Simulation summary

r²SCAN+rVV10 gives amorphous Hf91Sc9 oxynitride with 7% N (remark: a learned potential made the glass; this method failed its lab check; its conductivities tend to be low) a κAF at 600 K of 0.983 W/m-K.